Calculated properties

* In4GaP3Sb2 [R3m], +1.5% biaxial strain in the (0001) plane, other dimensions held: PET-MAD-S 1.6 (machine-learned potential) energy difference ΔE with respect to the unstrained lattice 4.699 meV/atom, mean in-plane stress σ<sub>∥</sub> (positive = tensile) 1.726 GPa
* WMoS<sub>2</sub>Te<sub>2</sub> [P-6m2], ε<sub>biax</sub> = +0.8% in the (10-10) plane: LDA energy difference ΔE with respect to the unstrained lattice 0.717 meV/atom, mean in-plane stress σ<sub>∥</sub> (positive = tensile) 0.931 GPa
* ordered SnS<sub>1.5</sub>Se<sub>0.5</sub> [Imm2], under uniaxial strain of +1.2% in the [100] direction: r2SCAN energy difference ΔE with respect to the unstrained lattice 0.769 meV/atom, uniaxial stress σ (positive in tension) 0.877 GPa
* CdSnGe<sub>2</sub>O<sub>7</sub> [C2], ε<sub>biax</sub> = -2.4% in the (001) plane: MACE-MPA-0+D3(BJ) (machine-learned potential) energy difference ΔE with respect to the unstrained lattice 7.311 meV/atom, mean in-plane stress σ<sub>∥</sub> (positive = tensile) -3.822 GPa
* beta-Si<sub>3</sub>N<sub>4</sub>, under uniaxial strain of +2.25% in the [0001] direction: WC energy difference ΔE with respect to the unstrained lattice 7.775 meV/atom, uniaxial stress σ (positive in tension) 10.36 GPa
* ordered Cd<sub>0.5</sub>Zn<sub>0.5</sub>Te [P3m1], ε<sub>biax</sub> = +1% in the (0001) plane: PET-MAD-S 1.6 (machine-learned potential) energy difference ΔE with respect to the unstrained lattice 1.421 meV/atom, mean in-plane stress σ<sub>∥</sub> (positive = tensile) 0.714 GPa
* Si<sub>6</sub>GeSn<sub>5</sub> [P3m1], ε<sub>biax</sub> = -3% in the (0001) plane: PBEsol energy difference ΔE with respect to the unstrained lattice 23.09 meV/atom, mean in-plane stress σ<sub>∥</sub> (positive = tensile) -4.763 GPa
* Cu2ZnSnS4 [I-4], +0.5% uniaxial strain along [001]: PET-OMat-S (machine-learned potential) energy difference ΔE with respect to the unstrained lattice 0.073 meV/atom, uniaxial stress σ (positive in tension) 0.236 GPa
* SnPt<sub>3</sub>S<sub>2</sub>Se<sub>6</sub>, freestanding sheet, +1.6% uniaxial strain along the shortest lattice vector: GFN1-xTB (tight binding) energy difference ΔE with respect to the unstrained lattice 1.582 meV/atom, σ<sub>2D</sub> (uniaxial, tensile positive) 0.824 N/m
* AlB<sub>2</sub>N<sub>3</sub> [Cmc2<sub>1</sub>], under biaxial strain of +1.6% in the (010) plane, other dimensions fixed: PBE energy difference ΔE with respect to the unstrained lattice 6.812 meV/atom, mean in-plane stress σ<sub>∥</sub> (positive = tensile) 9.310 GPa
* GeSe, freestanding sheet, both in-plane lattice constants changed by +1.5%: PET-OMAD-S (machine-learned potential) energy difference ΔE with respect to the unstrained lattice 3.449 meV/atom, average in-plane stress σ<sub>2D</sub> (+ tensile, − compressive) 0.877 N/m
* hexagonal-diamond Ge [P6<sub>3</sub>/mmc], strained +2.4% in shear between [11-20] and [0001]: PBEsol energy difference ΔE with respect to the unstrained lattice 1.506 meV/atom, tangential stress 0.873 GPa
* InSe, freestanding sheet, both in-plane lattice constants changed by +1%: CHGNet 0.3.0 (machine-learned potential) energy difference ΔE with respect to the unstrained lattice 0.618 meV/atom, average in-plane stress σ<sub>2D</sub> (+ tensile, − compressive) 0.242 N/m
* NaCl-type SnSe, ε<sub>biax</sub> = +1% in the (001) plane: PBEsol energy difference ΔE with respect to the unstrained lattice 2.080 meV/atom, mean in-plane stress σ<sub>∥</sub> (positive = tensile) 1.468 GPa
* HfTi<sub>3</sub>Si<sub>2</sub>Ge<sub>2</sub> [Pm], ε<sub>biax</sub> = -0.75% in the (001) plane: PET-OMAD-S (machine-learned potential) energy difference ΔE with respect to the unstrained lattice 1.292 meV/atom, mean in-plane stress σ<sub>∥</sub> (positive = tensile) -1.778 GPa
* HfO2 [P42/nmc], -2% biaxial strain in the (001) plane: PBEsol energy difference ΔE with respect to the unstrained lattice 17.79 meV/atom, mean in-plane stress σ<sub>∥</sub> (positive = tensile) -13.16 GPa